Crystal; Case; Theory; Remark; Result
a-HfO2 slab with 6.7 surface OH per nm²; "reaction HfCl4 → HfCl3* + Cl* at a full inhibitor layer of benzoic acid (bound by PhCOOH + OH* → C7H5O2* + H2O; 5.0 per nm²), less one molecule per cell,, 1.19 nm² supercell"; ωB97M-V//r²SCAN+rVV10; "not checked against measurements; one patch of a glass that a learned potential made; the top may be a constrained point on the way into the layer"; "saddle-point energy relative to the isolated reactants -0.06 eV; shift of the transition-state energy by the inhibitor, inhibited less uninhibited surface, each at its best site 2.49 eV"
bare TiN(100); "W(CO)6 adsorbed on a full inhibitor layer of aniline (bound by aniline → C6H6N* + ½ H2; 4.5 per nm²), 1.78 nm² cell, gas at 10 Pa"; transition-state theory on rev-vdW-DF2//r²SCAN+rVV10; "not checked against measurements; its electronic state is in doubt; with estimated vibrations"; log10 θ_mol,eq (fractional, non-reactive) at 250 °C -11.2
wurtzite CoO(0001) with 5.7 bridging OH per nm² (a model of cobalt's native oxide); "reaction Ru(tmm)(CO)3 → Ru(tmm)(CO)2* + CO (Ru(tmm)(CO)3 = tricarbonyl(trimethylenemethane)ruthenium) at a full inhibitor layer of ethanol (bound by EtOH + OH* → C2H5O* + H2O; 5.7 per nm²), less one molecule per cell,, 1.40 nm² cell, gas at 10 Pa"; transition-state theory on optB88-vdW//r²SCAN+rVV10; "not checked against measurements; from a constrained structure, not a true saddle; this method nearly closes the oxide's gap; with estimated vibrations"; log k (base 10, k in s⁻¹) for the surface reaction from the adsorbed state at 250 °C -10.1
amorphous TiO2 surface with an OH density of 4.1 nm⁻² and chemisorbed O-Mo(PhEt)(PhEt·H)* formed when Mo(PhEt)2 reacts at O-H* with H transferred to one ethylbenzene ligand; reaction Mo(PhEt)(PhEt·H)* + H2 → MoH(PhEt)* + PhEt·H2, in-plane cell area 1.46 nm², pressure of the gas 10 Pa; transition-state theory on r²SCAN+rVV10; "not checked against measurements; a lower path may exist; one patch of a glass that a learned potential made; other bonds change too; the precursor's own reaction is doubtful"; "Arrhenius activation energy at 250 °C, relative to the adsorbed state 0.75 eV; log₁₀ of the Arrhenius prefactor for the surface reaction starting from the adsorbed state, in s⁻¹, at 250 °C 10.7; log k (base 10, k in s⁻¹) for the surface reaction from the adsorbed state at 250 °C 3.5; log10 of the rate constant of the reverse reaction in s⁻¹ at 250 °C 13.0; log10 γ (γ = reaction probability per collision) at 250 °C -10.5"
bare (0001) face of cobalt; "reaction Hf(OiPr)4 → C12H27HfO4* + H* (by C-H scission; Hf(OiPr)4 = tetraisopropoxohafnium), 1.47 nm² supercell"; optB88-vdW//r²SCAN+rVV10; not checked against measurements; energy change of reaction from isolated reactants to adsorbed products -1.80 eV
Si0.5Ge0.5(100) with OH on each dimer's Si and H on its Ge, on alternate sides of the row; "tetrakis(dimethylamido)hafnium adsorbed on a full inhibitor layer of (dimethylamino)trimethylsilane (bound by SiMe3(NMe2) + H* → SiC3H9* + C2H7N; 3.3 per nm²), less one molecule per cell,, 1.22 nm² supercell"; HSE06-D3(BJ)//r²SCAN+rVV10; "not checked against measurements; one random arrangement of the alloy"; ΔE_ads for the molecularly adsorbed state (negative = stable) -0.85 eV
bare C54-TiSi2(001); "tricarbonyl(trimethylenemethane)ruthenium adsorbed on a full inhibitor layer of bis(dimethylamino)dimethylsilane (bound by SiMe2(NMe2)2 → SiC4H12N* + C2H6N*; 1.3 per nm²), 1.57 nm² cell"; transition-state theory on rev-vdW-DF2//r²SCAN+rVV10; "not checked against measurements; the adsorbed molecule has taken so much charge that it has all but reacted; the slab has a lower form; with estimated vibrations"; "kB T² d ln k_des/dT for molecular desorption at 250 °C 1.35 eV; log10[k_des,mol (s⁻¹)] at 150 °C 3.1; log10[k_des,mol (s⁻¹)] at 250 °C 6.2; log10[k_des,mol (s⁻¹)] at 350 °C 8.3"
bare Ru(0001); "reaction [C4H9S]* + Hf(MeCp)2Me2 → Me* + [C4H9S]Hf(MeCp)2Me (Hf(MeCp)2Me2 = dimethylbis(methylcyclopentadienyl)hafnium) at a full inhibitor layer of butanethiol (bound by BuSH → C4H9S* + ½ H2; 5.7 per nm²), less one molecule per cell,, 1.57 nm² cell, gas at 10 Pa"; transition-state theory on rev-vdW-DF2//r²SCAN+rVV10; "not checked against measurements; from a constrained structure, not a true saddle; the final products' energy is unknown; with estimated vibrations"; "log10 of net reaction events per site per second at 150 °C, disregarding competing reactions -50.4; log10 of net reaction events per site per second at 250 °C, disregarding competing reactions -41.3; log10 of net reaction events per site per second at 350 °C, disregarding competing reactions -35.1"
bare (110) face of tungsten; "H2 adsorbed on a full inhibitor layer of pyrrole (bound by pyrrole → C4H4N* + ½ H2; 4.7 per nm²), 1.48 nm² supercell"; r²SCAN+rVV10; -; "adsorption-induced change in cell dipole moment, positive with the positive end outward -0.04 e Å; Φ(with adsorbate) − Φ(without adsorbate) 0.05 eV; ZPE correction to the adsorption energy 0.14 eV; entropy change upon adsorption within the harmonic approximation, T = 250 °C, p = 1 bar -122 J/(mol K)"
amorphous Si3N4 with 4.3×10¹⁴ cm⁻² NH2 and 4.3×10¹⁴ cm⁻² NH; "tetrakis(dimethylamido)hafnium adsorbed on a full inhibitor layer of 1,2-ethanedithiol (bound by ethanedithiol + NH2* → C2H5S2* + NH3; 3.4 per nm²), less one molecule per cell,, 1.16 nm² supercell"; transition-state theory on rev-vdW-DF2//r²SCAN+rVV10; "not checked against measurements; one patch of a glass that a learned potential made; the reference layer relaxed to a lower form; the slab has a lower form; with estimated vibrations"; log10[k_des,mol (s⁻¹)] at 150 °C 11.8
bare Cu(111); "reaction C8H20NSi* → CH2* + C7H18NSi* at a full inhibitor layer of butyl(dimethylamino)dimethylsilane (bound by SiMe2(nBu)(NMe2) → SiC8H20N* + ½ H2; 1.3 per nm²), 1.48 nm² cell"; transition-state theory on rev-vdW-DF2//r²SCAN+rVV10; "r2SCAN+rVV10 missed its lab check on layers' densities and losses; an unconfirmed saddle; faster ways of decomposing weren't searched; other bonds change too; the product can fall back, so it assumes a further step that takes 1 s; the products may lie far above their lowest places; the saddle may be that of another motion; with estimated vibrations"; "log10 of net reaction events per site per second at 150 °C, disregarding competing reactions -13.7; log10 of net reaction events per site per second at 250 °C, disregarding competing reactions -11.1; log10 of net reaction events per site per second at 350 °C, disregarding competing reactions -9.3; log10 of net reaction events per site per second at 450 °C, disregarding competing reactions -8.0"
amorphous WO3 with 4.1 OH per nm² (a model of tungsten's native oxide); "reaction C4H10O3P* + H2 → BuPO3H2 + H* at a full inhibitor layer of butylphosphonic acid (bound by BuPO3H2 + OH* → PC4H10O3* + H2O; 1.4 per nm²), 1.46 nm² cell"; ωB97M-V//r²SCAN+rVV10; "r2SCAN+rVV10 missed its lab check on layers' densities and losses; one patch of a glass that a learned potential made"; energy change of reaction from isolated reactants to adsorbed products 1.05 eV